Calculated properties

* reaction Ni(CH3CH(CH3)NC(CH3)NC(CH3)CH3)(iPr-amd)* → Ni(iPr-amd)* + CH3CH(CH3)NC(CH3)NC(CH3)CH3* on Ni-terminated δ-Ni2Si(100) (axes b < a < c), iPr-amd: N,N'-diisopropylacetamidinate: r²SCAN+rVV10//rev-vdW-DF2 (remark: this method puts whole depositions too far uphill) reaction energy with each species adsorbed separately -0.98 eV
* scission of surface-bound RuO3(OH) into surface-bound RuO3 and OH on Ru(10-11): harmonic transition-state theory on r²SCAN+rVV10//rev-vdW-DF2 (remark: the same calculation in rev-vdW-DF2 missed its lab check on barriers) log10 of the reverse rate constant in s⁻¹ at 300 °C, per site at unit coverages 7.4
* the gas-phase dissociative electron attachment e⁻ + RhClBr2 → RhClBr + Br⁻: CCSD(T)//ωB97X-D3(BJ) (remark: not checked against measurements; a ground state's spin is unsure) thermodynamic threshold energy at 0 K -1.50 eV
* a single Mg adatom on bare tetragonal W2N(001), of the β-Mo2N type: rev-vdW-DF2 (remark: the same calculation in r2SCAN+rVV10 missed its lab check on barriers; the surface is metastable, as it has a lower form) ΔE_hop, easy direction 0.452 eV
* otherwise H-terminated Si(110), reaction In(CH3)3(g) → In(CH3)2* + CH3* (dissociative adsorption) at two bonded surface atoms (bare Si and bare Si), 1.25 nm² cell: r²SCAN+rVV10 ZPE correction to the adsorption energy of the unreacted adsorbed state -0.01 eV, zero-point energy correction to the reaction energy from the separated reactants to the product 0.07 eV
* amorphous InGaZnO_x (In/Ga/Zn molar ratio 2/1/3), Zn atom (neighbours O at 1.87, 2.06 and 2.09 Å; H at 1.61 Å; nearest metal Zn at 2.70 Å; 1.61 Å from the defect) at interstitial H (charge -1; as H on metal; nearest metals Zn at 1.6 Å, Zn at 1.9 Å, Zn at 2.1 Å, Zn at 2.3 Å and Zn at 3.0 Å): r²SCAN (remark: not checked against measurements; a learned potential made the glass; usually not the lowest form at this charge; without the cell's charged background, about 0.2 eV higher per unit of positive charge; with the core hole its sign may differ) initial-state ΔBE(Zn 1s) vs. the Zn mean in the defect-free film 0.44 eV, Zn 1s BE shift (initial state only, same atom, defective minus pristine) 0.48 eV
* bare CoSi2(111), ending in a Si-Co-Si trilayer, surface Si atom (bonded to 3 Co and 2 Si, and to Cl and Zr of the adsorbate; 0.1 Å below the adsorbate-free surface's top heavy atom; one of 2 alike) beside reacted ZrCl4 (split into Cl3Zr (on Co and Si) and Cl (on Co and Si)), coverage 0.91 per nm²: r²SCAN+rVV10 (remark: other products may be lower) smallest bonded Si–Co distance 2.24 Å, distance from Si to its farthest bonded Co neighbor 2.28 Å, minimum Si–Si bond length 2.53 Å, maximum Si–Si bond length 2.55 Å, Si–Cl bond length to the adsorbate 2.30 Å, Si–Zr bond length to the adsorbate 2.82 Å
* Hf-doped InGaZnO4 (R3m, 6.25% of In sites, 7.7×10²⁰ cm⁻³), crystal with Ga and Zn in separate layers, periodic array of neutral dopants, at the undoped r2SCAN lattice, site symmetry 3m, no spin-orbit coupling: LAK on r²SCAN geometries (remark: not checked against measurements; another form is close in energy, and other methods may prefer it) shift of the valence band maximum on doping, referenced to the host atomic cores 0.004 eV, band-unfolding weight of the VBM state 99 %, proportion of the VBM wavefunction residing on Hf 0.0 %, doping-induced conduction band edge shift (aligned at the host cores) 0.029 eV, fraction of spectral weight preserved at the conduction band edge 99 %, CBM weight on Hf 0.7 %